First-principles data

According to HSE06 with spin-orbit coupling, on the junction's k-mesh, Rb2CuBr5 in I4mm has a computed bandgap of the junction crystal including SOC of 0.83 eV.